PBEsol gives the nickel interstitial (Ni_i) in c-BN (electrically neutral) (remark: rough, as a distortion around the defect is nearly unstable) a stretching force constant between Ni and N (the nearest N) of 33.3 eV/Å², a stretching force constant between Ni and N (the 2nd nearest N) of 23.9 eV/Å², a stretching force constant between Ni and N (the 3rd nearest N) of 20.6 eV/Å², a stretching force constant between Ni and B (the 2 nearest B) of 13.6 eV/Å², a stretching force constant between Ni and N (the 4th nearest N) of 13.3 eV/Å² and a stretching force constant between Ni and B (the 3rd nearest B) of 7.3 eV/Å².